Calculated properties

| formula | space group | theory | refractive index extrapolated to infinite wavelength | ion-clamped dielectric constant | index of refraction at 589 nm | static electronic birefringence | birefringence Δn at 589 nm | νd |
|---|---|---|---|---|---|---|---|---|
| (SCl3)(AsF6) | P212121 | r²SCAN+rVV10 shifted to the HSE06 gap | 1.67 | 2.77 | 1.69 | 0.110 | 0.122 | 34 |